At the DFT-PBE level, BaO₆SrTa₂ (#38) (+1.6% [100] uniaxial strain) shows an average volume per atom of 13.7 Å³/atom.